* indium gallium zinc oxide (space group No. 10), W_{In}-V_{Ga} associate, Ga and Zn ordered in rows, charge +1, spin 1/2, on the In site with 6 O at a mean 2.19 Å, about C1 symmetry, nucleus: Zn with 4 O at 1.94 to 2.00 Å, 1.97 Å from the atom with the most spin: PBEsol on HSE06 geometries (remark: not fully relaxed) quadrupole coupling eQVzz/h of ⁶⁷Zn -7.60 MHz, net spin on the atom (in its Voronoi cell) 0.025 electrons
* zinc monoxide, Ag_{Zn} center, charge +1, spin 1, about Cs symmetry, nucleus: Zn with 4 O at 1.95 to 1.99 Å, 3.17 Å from the atom with the most spin, mean of 2 alike: r2SCAN on HSE06 geometries quadrupole coupling eQVzz/h of ⁶⁷Zn 7.67 MHz, net spin on the atom (in its Voronoi cell) 0.011 electrons